Calculated properties

* CuIn (P4/mmm), initial space group Cmmm: DFT-PBEsol (remark: doubtful) ⟨vF⟩ 11.82 10⁵ m/s
* ZrTe (Fm-3m): DFT-r2SCAN (remark: doubtful) ⟨vF⟩ 6.361 10⁵ m/s
* Ta2ZnSn (Pmmm): SCAN (remark: doubtful) ⟨vF⟩ 5.025 10⁵ m/s
* hcp Mg, -3.6% biaxial strain in (11-20), no Poisson relaxation: DFT (LDA) ⟨vF⟩ 9.960 10⁵ m/s
* TaNbC2 (P4/mmm), fixed TaNbN2 cell: DFT (LDA) (remark: doubtful) ⟨vF⟩ 8.735 10⁵ m/s
* α-Co (P63/mmc), (0001) plane strained biaxially by +1.2%: DFT-r2SCAN (remark: doubtful) ⟨vF⟩ 3.565 10⁵ m/s
* NbCu (Pm-3m): DFT (LDA) ⟨vF⟩ 4.232 10⁵ m/s
* SnGe (P63/mmc): DFT-r2SCAN ⟨vF⟩ 9.863 10⁵ m/s
* TiCo2Be (Fm-3m), (110) plane strained biaxially by +1.5%: DFT-PBEsol ⟨vF⟩ 3.244 10⁵ m/s, strain energy 5.232 meV/atom, average in-plane stress (tensile positive) 5.452 GPa
* LuIn3 (Pm-3m): r2SCAN+SOC (remark: doubtful) ⟨vF⟩ 7.313 10⁵ m/s
* Au (Im-3m): LAK ⟨vF⟩ 14.84 10⁵ m/s, elastic tensor component C11 95.58 GPa, elastic tensor component C12 101.9 GPa, elastic tensor component C44 34.61 GPa
* BiInAsSb (R3m): DFT-PBE (remark: doubtful) ⟨vF⟩ 9.129 10⁵ m/s
* CoCuAl2 (P-6m2): rSCAN (remark: doubtful) ⟨vF⟩ 5.344 10⁵ m/s
* Sb (Pm-3m): DFT-PBEsol ⟨vF⟩ 16.23 10⁵ m/s, GH 24.20 GPa, VRH-averaged elastic modulus E 64.60 GPa, elastic tensor component C11 159.4 GPa, elastic tensor component C12 18.22 GPa, elastic tensor component C44 9.47 GPa [lab value: Sb (A7, R-3m): shear modulus 20.7 GPa; Sb (R-3m): Young's modulus 77.9 GPa (as-cast)]
* SnAsGe2 (Pmm2), pressurized to 8 GPa: DFT-PBE ⟨vF⟩ 9.821 10⁵ m/s
* AgCuAuSn (F-43m): DFT-PBEsol ⟨vF⟩ 10.99 10⁵ m/s
* Nb2GeS (Imm2): DFT-PBEsol ⟨vF⟩ 3.363 10⁵ m/s
* GaSi2 (P-3m1): WC ⟨vF⟩ 12.49 10⁵ m/s
* AuTlTe2 (I-4m2), (001) plane strained biaxially by -2.25%: revPBE ⟨vF⟩ 6.586 10⁵ m/s
* alpha-Zr (P63/mmc), -1.5% biaxial strain in the (10-10) plane: DFT-PBE (remark: doubtful) ⟨vF⟩ 2.911 10⁵ m/s
* InBi (P4/nmm): DFT-PBEsol (remark: doubtful) ⟨vF⟩ 6.643 10⁵ m/s
* HfN (P63/mmc), uniaxial strain ∥ [0001]: +3.6%, transverse dimensions constant: DFT-PBE (remark: doubtful) ⟨vF⟩ 5.025 10⁵ m/s
* CsCl-type RhMn: DFT-PBE (remark: doubtful) ⟨vF⟩ 3.622 10⁵ m/s
* AgNiSeTe (R3m), pressurized to 12 GPa: DFT-PBEsol ⟨vF⟩ 5.933 10⁵ m/s
* Fe2OS (R-3m), fixed Co2OS cell: DFT-PBE ⟨vF⟩ 1.558 10⁵ m/s, maximum site-projected spin moment 3.001 Bohr magnetons
* hexagonal close-packed Rh: DFT-PBEsol (remark: doubtful) ⟨vF⟩ 3.863 10⁵ m/s
* MnAu (R-3m): LDA (VWN) (remark: not the ground state) ⟨vF⟩ 4.194 10⁵ m/s, maximum site-projected spin moment 3.551 Bohr magnetons [lab value: MnAu (phase not stated): ordered moment 4.6 μB (for Mn, neutron diffraction)]
* TaNbP2 (P-6m2): DFT-PBE (remark: doubtful) ⟨vF⟩ 3.161 10⁵ m/s
* CoPt (Pm-3m): DFT-PBE (remark: doubtful) ⟨vF⟩ 2.444 10⁵ m/s
* HfZrN2 (P-6m2): SCAN (remark: doubtful) ⟨vF⟩ 4.823 10⁵ m/s
* InBSb2 (Cm): DFT-PBE (remark: doubtful) ⟨vF⟩ 6.515 10⁵ m/s
* CdRuP2 (R3m): DFT-PBE ⟨vF⟩ 3.525 10⁵ m/s